Simulation summary

Formula  Space group  Case  Theory  Remark  Result
bare (110) face of molybdenum  -  bis(tert-butylimido)bis(dimethylamido)molybdenum adsorbed on a full inhibitor layer of ethanol (bound by EtOH → C2H5O* + ½ H2; 5.9 per nm²), less one molecule per cell,, supercell area of 1.54 nm²  r²SCAN+rVV10  not checked against measurements; the reference layer relaxed to a lower form  energy of molecular adsorption, with negative values meaning bound -0.76 eV
gaseous ZnCpMe⁻  -  doublet, rearranged, anion of: (cyclopentadienyl)(methyl)zinc  ωB97X-D3(BJ)  the ion is at best metastable  charge on the Zn atom from Hirshfeld population analysis (HPA) 0.05 e; Hirshfeld spin population on the Zn atom 0.70
gas-phase reaction SiCl3(CH2CH2CH3) + Si(NH2)(OSiH3)3 → SiCl2(NH2)(CH2CH2CH3) + SiCl(OSiH3)3  -  second reactant: a molecular model of an amino group on oxide; surface modeled: silicon oxynitride  PBE0-D3(BJ)//ωB97X-D3(BJ)  not checked against measurements  heat of reaction ΔH at 298 K -2.1 kJ mol⁻¹
metal-insulator-metal stack (amorphous HfO2, TiN(001) electrodes, O excess of 5.2 atoms/nm²)  -  N atom (bonded to 6 Ti at 2.11 to 2.14 Å; 3.5 Å from the defect's centre; 4.3 Å into the electrode from the electrode's outer plane) at interstitial H (3.2 Å into the electrode from the electrode's outer plane) in a stack  PBEsol ΔSCF on r²SCAN geometries  atoms' shifts narrowly missed their lab check; one small model of the interface; the stack has a lower, rebuilt form  N 1s binding energy relative to the Fermi level, calibrated to one measured line 397.42 eV; N 1s core-level shift relative to the mean binding energy inside the defect-free electrode -0.08 eV; nitrogen 1s chemical shift excluding final-state screening, referred to the average photoemission line inside the electrode when the defect is not present -0.05 eV; N 1s BE shift due to core-hole screening, relative to the mean line inside the electrode with the defect absent -0.03 eV
bare Mo(110) versus 4H-SiC(0001), with one OH on each top Si atom  -  initial uptake of MoCl5 after the inhibitor aniline (100 Pa; a full layer wherever it stays), at 10 Pa precursor  transition-state theory on optB88-vdW//r²SCAN+rVV10 (no better than guessing on published processes)  r2SCAN+rVV10 missed its lab check on sticking probabilities; first steps on ideal surfaces, not a film's selectivity; the limits are for a further step that takes 1 s or no time; this approach missed its lab check on selectivity; uptake on hydroxylated SiC may be too high  lower bound on log10 of the Mo(110):hydroxylated SiC uptake-rate ratio at 400 °C 5.7; upper bound on log₁₀(r_Mo(110)/r_SiC) for hydroxylated SiC at 400 °C 7.1
amorphous Si3N4 with 4.3 NH2 and 4.3 NH per nm²  -  reaction N-H* + MoO2Cl2 → N-MoO2Cl* + HCl at a full inhibitor layer of HCOOH (bound by HCOOH + NH2* → CHO2* + NH3; 4.3 per nm²), less one molecule per cell,, 1.16 nm² cell, gas at 10 Pa  transition-state theory on HSE06-D3(BJ)//r²SCAN+rVV10  not checked against measurements; its edge-sharing tetrahedra may be unusually reactive; one patch of a glass that a learned potential made; the slab has a lower form; with estimated vibrations  log10 of the net rate per site in s⁻¹ at 250 °C, ignoring competing reactions 1.1; log10 of the net rate per site in s⁻¹ at 400 °C, ignoring competing reactions 1.0; log10 of the net rate per site in s⁻¹ at 550 °C, ignoring competing reactions 0.9
*CHCHCHC → *CCHCHC + *H on NbSi2(10-12) (Si-terminated)  -  -  harmonic transition-state theory on r²SCAN+rVV10//rev-vdW-DF2  the same calculation in rev-vdW-DF2 missed its lab check on barriers  log10 of the rate constant of the forward reaction in s⁻¹ at 200 °C 4.2; log10 of the rate constant of the forward reaction in s⁻¹ at 300 °C 5.7; log10 of the rate constant of the forward reaction in s⁻¹ at 400 °C 6.8; log10 kb (s⁻¹ per site, unit coverages) at 300 °C 4.6
3R-MoS2  R3m  F on S's site, on the 3a site with 3 Mo neighbours at a mean 2.40 Å  r²SCAN+rVV10 with HSE06 band edges  such peaks were too low in GaN; this method missed its lab check on levels  Eem (radiative e⁻ capture, initial charge +1) 0.50 eV
hydroxylated α-Al2O3(0001), with 15.3 bridging OH per nm²  -  band of the O-H stretch of OH bonded to two Al (the lower in wavenumber of 2 such; 2 modes per cell) at the reacting site before the step O-H* + HfCl4 → O-HfCl3* + HCl, 1.4 nm² cell  PBEsol  -  mean internuclear distance r of the bonds taking part in the stretch 0.973 Å
InFI⁺ formation from gas-phase InFI2 (e⁻ + InFI2 → InFI⁺ + I + 2e⁻)  -  -  ωB97M-V//ωB97X-D3(BJ)  not checked against measurements  minimum energy thermochemically required for the reaction at 0 K 10.52 eV
formation of 2 H* from surface-bound H2 on the (111) facet of Rh with an adlayer of 1.3 acetylacetonate ligands per nm²  -  1.57 nm² cell, acac: acetylacetonate  harmonic transition-state theory on optB88-vdW//rev-vdW-DF2  the same calculation in rev-vdW-DF2 missed its lab check on clean surfaces' barriers  log10 kb (s⁻¹ per site, unit coverages) at 300 °C 9.0; log₁₀ of the reaction probability per gas-surface collision at 300 °C, without blocking by the layer 0.0
amorphous In-Ga-Zn oxide (In:Ga:Zn = 2:1:1)  -  In atom (bonded to 6 O; 3.86 Å from the defect) at an O vacancy holding two H (charge +2; as one H on metal and a hydroxyl; the missing O was bonded to 1 In, 1 Ga and 1 Zn; nearest metals Ga at 1.8 Å, Zn at 2.1 Å, In at 2.1 Å, Ga at 3.0 Å and Zn at 3.6 Å)  LAK on r²SCAN geometries  such values missed their lab check, which had only other elements; a learned potential made the glass; includes a lasting rearrangement of the glass  quadrupole coupling constant C_Q of ¹¹⁵In 222 MHz
S-substituted amorphous InGaZnO4 (0.9 O/nm² replaced, initially bare surface)  -  cell area 1.16 nm²  r²SCAN+rVV10  one patch of a glass that a learned potential made  total number of ruptured back bonds in the cell 0.0
gas-phase dissociation AlMe2(iPr)⁻ → AlMe(iPr) + CH3⁻  -  -  ωB97M-V//ωB97X-D3(BJ)  not checked against measurements; the ion is at best metastable  0 K dissociation energy 3.49 eV
Y-substituted polar orthorhombic Hf0.5Zr0.5O2 with Y on 6.25% of cation sites and 1.56% of the O sites vacant to compensate it  -  biaxially strained (-3%) (001) film, single Hf15Zr15Y2O63 SQS, coherent polarization reversal through the tetragonal structure  r²SCAN+rVV10  this method missed its lab check; real films switch at far lower fields  intrinsic coercive field from the maximum slope of the switching path, forward 10.7 MV/cm; Ec,int from the path's maximum slope, backward direction 8.4 MV/cm
an isolated pair of neutral Mg and Ni atoms  -  lowest electronic state found, head-on collision, by centre-of-mass energy  scalar-relativistic r²SCAN  not checked against measurements  r_min(E = 1 eV) 1.785 Å; r_min(E = 3 eV) 1.600 Å; r_min(E = 10 eV) 1.346 Å; r_min(E = 30 eV) 1.108 Å; r_min(E = 100 eV) 0.868 Å; r_min(E = 300 eV) 0.647 Å
Rh_5 cluster on α-cristobalite SiO2(101) (2.4 OSiMe3/nm², 2.4 OH/nm²)  -  lowest-energy structure found, unreacted with the surface  PBEsol  the same calculation in r2SCAN+rVV10 missed its lab check; may include a change of the surface itself; an atom lies within the surface; rests on an intact structure that is metastable against reacting with the surface  E/atom above the bulk metal 2.77 eV; per-atom atomisation energy of the adsorbed cluster into gas-phase atoms, leaving the clean slab 3.90 eV; dissociation energy into adsorbed 3-atom and 2-atom clusters 3.28 eV
the gas-phase dissociative ionization e⁻ + RuO2H → RuO2⁺ + H + 2 e⁻  -  -  ωB97M-V//ωB97X-D3(BJ)  not checked against measurements  minimum energy thermochemically required for the reaction at 0 K 12.51 eV
diamond cubic Si  Fd-3m  C_i center, charge +1, C2v symmetry, local vibrational mode: the highest of 2, mainly a stretch of Si-C  HSE06 at r²SCAN's lattice  -  harmonic vibrational frequency (64-site supercell) 886 1/cm
gas-phase reaction BCl(NMe2)2 → BCl(NMe2) + NMe2  -  -  a collision-limit estimate on CCSD(T)//PBE0-D3(BJ)  not checked against measurements  log10 of an upper bound on the high-pressure rate constant in s⁻¹ at 200 °C -30.9; log10 of an upper bound on the high-pressure rate constant in s⁻¹ at 300 °C -22.0; log10 of an upper bound on the high-pressure rate constant in s⁻¹ at 400 °C -15.8
α-In2Se3-type monolayer of In2Se3 in its polar form  -  the polar form is taken with its fourfold metal below and sixfold above, in an applied vertical field D/ε0, positive upward, atoms held fixed  r²SCAN+rVV10  not checked against measurements  area-normalized OOP electronic polarizability over ε_0 (slope of the potential step ΔV vs. applied field) 8.38 Å
aqueous cleavage of the B-O bond of [B(OH)3-OSiH3]⁻ (a cluster model of borosilicate glass) by acid hydrolysis with H3O⁺  -  dissociative route in 1 M etchant with 3 extra explicit solvent waters  PBE0-D3(BJ)/SMD//B3LYP-D4  this method missed its lab check; the change with temperature is unreliable  log10(k_Eyring/s⁻¹) per bond at 80 °C with 1 mol/L etchant 7.4; log10(k_Eyring/s⁻¹) per bond at 160 °C with 1 mol/L etchant 8.4
a free-standing (100) film of 5 cation layers cut from rock salt (Fm-3m) MgO  -  bare  one-shot HSE06 on r²SCAN+rVV10 orbitals and geometries  this method missed its lab check; the k-mesh can miss a band edge  IE from the bulk valence band edge (two-face mean) 6.24 eV
adsorbate-free Ir (111) facet  -  reacted Si2Cl6 (split into Cl2Si (on Ir), Cl3Si (on Ir) and Cl (on Ir)), surface coverage 0.98 nm⁻²  r²SCAN on r²SCAN+rVV10 geometries  other products may be lower  Φ_(surface+adsorbate) 5.44 eV
the reactant complex of the gas-phase reaction WCl5 + cyclo[OSiH2OSiH2OSiH2] → W(OSiH2OSiH2OSiH2Cl)Cl4  -  doublet; second reactant: a molecular model of a siloxane ring of three Si; surface modeled: silica  ωB97X-D3(BJ)  -  W-Cl internuclear distance for the bond broken in going from reactants to products 2.32 Å; tungsten-chlorine bond order from Mayer analysis for the bond that the reaction breaks 1.02; Si-O internuclear distance for the bond broken in going from reactants to products 1.71 Å; silicon-oxygen bond order from Mayer analysis for the bond that the reaction breaks 0.85; r(W–O) for the bond made in the reaction 2.25 Å; Mayer bond order of the W–O bond formed in the reaction 0.29
conversion of adsorbed WCl5 and adsorbed aluminum into adsorbed WCl4 and adsorbed AlCl on W(110)  -  -  harmonic transition-state theory on RPBE//rev-vdW-DF2  only an estimate, as no saddle converged  log10 of the site-normalized forward rate constant in s⁻¹ at unit coverages, 200 °C 11.6; log10 of the site-normalized forward rate constant in s⁻¹ at unit coverages, 300 °C 11.8; log10 of the site-normalized forward rate constant in s⁻¹ at unit coverages, 400 °C 11.9; log10 kb (s⁻¹ per site, unit coverages) at 300 °C 2.4
bulk ZrF4  C2/c  etch reaction ZrF4(s) + 3 NH3(g) → ZrF(NH2)3(g) + 3 HF(g)  rev-vdW-DF2//r²SCAN+rVV10  only r2SCAN+rVV10 has a lab check's verdict  overall ΔE per removed atom 5.64 eV
Ru(0001), with a quarter layer of O in hcp hollows (2×2)  -  O atom (in O2; bonded to O, and to Ru of the surface) of reacted O3 (split into O (on Ru) and O2 (on Ru)), coverage 0.99 per nm²  RPBE ΔSCF on r²SCAN+rVV10 geometries  not checked against measurements; other products may be lower  O 1s XPS BE shift (ref. O bonded to O in O3 gas, adsorbate-free surface WF added) -6.09 eV
4H-SiC(0001), with one OH on each top Si atom  -  Hf atom (bonded to 4 F, and to 3 O of the surface) of intact adsorbed HfF4, coverage 1.02 per nm²  r²SCAN+rVV10  an idealized termination  length of the shortest hafnium–fluorine bond 1.89 Å; max. Hf-F bond distance 1.97 Å; Hf–O bond length to the surface 2.40 Å; height h above the top non-H atom of the adsorbate-free slab 1.7 Å
amorphous indium-zinc oxide (2:1 In:Zn)  -  In atom (bonded to 5 O and 1 H; to 5 O without the defect; 1.99 Å from the defect) at an O vacancy holding one H (charge -1; as H on metal; the missing O was bonded to 3 In and 1 Zn; nearest metals In at 1.8 Å, In at 2.0 Å, Zn at 2.1 Å, In at 3.2 Å and In at 3.4 Å)  HSE06 on r²SCAN geometries  such values missed their lab check, which had only other elements; a learned potential made the glass; it may ionize in a larger cell; metals trap two of the electrons, and in HSE06 such forms are almost never as stable as charge +1; includes a lasting rearrangement of the glass  quadrupole coupling constant C_Q of ¹¹⁵In -164 MHz
unsupported (001) nanosheet comprising 6 cationic layers of orthorhombic Pca21-HfO2  -  P ∥ c, 1 H2O(ads) per face and 1 H⁺ transferred (+ face → − face) per 26 Å² cell  HSE06 on r²SCAN+rVV10 geometries  not checked against measurements  surface energy σ (mean of both faces, relative to the crystal and free H2O at 0 K) 0.73 J/m^2; relative energy (references: bulk monoclinic P21/c and free H2O, 0 K) 270.8 meV per cation; energy of the parent bulk crystal relative to the bulk monoclinic (P21/c) phase 72.4 meV per cation
reaction CoH(PF3)4* + H* → Co(PF3)4* + H2* on the Co/Si-terminated CoSi(100) surface  -  -  rev-vdW-DF2  -  TS Co···H distance (bond cleavage) 2.03 Å; H–H distance of the newly forming bond in the transition structure 0.94 Å; absolute value of the transition-state imaginary frequency, frozen slab 548 1/cm; net atomic Bader charges summed over the adsorbate in the transition state -0.56 e; ΔE_ZPE‡ for the forward reaction 0.00 eV